| Formula | Symmetry | Case | Method | Remark | Result |
|---|---|---|---|---|---|
| MgAg3 | I4/mmm | - | PBEsol | - | length of lattice vector a 4.068 Å; unit-cell parameter c 8.195 Å; ρ_calc 8.521 g/cm³; average nearest-neighbor distance ⟨dNN⟩ 2.876 Å; closest atom–atom distance 2.876 Å |
| Ni3TeO6 | R3 | - | PBEsol | not the ground state | calculated energy gap between occupied and unoccupied states 0.127 eV |
| HfMn3Fe3Si6 | P2 | - | PET-OMat-S (machine-learned potential) | not the ground state | Hill shear modulus 110.4 GPa; E_VRH 272.4 GPa; highest Γ-point phonon frequency of the simulation cell 455.7 cm^-1; Poisson's ratio νH in the Hill approximation 0.233; polycrystalline P-wave velocity 6.773 km/s; polycrystalline transverse sound velocity 3.995 km/s |
| GeSe2 | I-42d | (110) facet, 10.7 Å slab | PBE | - | average nearest-neighbor distance ⟨dNN⟩ 2.336 Å; slab thickness between the outermost nuclei 10.79 Å; closest atom–atom distance 2.178 Å |